Calculated properties

NaAlO2 (space group I-42d) | optB88-vdW | computed smallest direct gap: 4.360 eV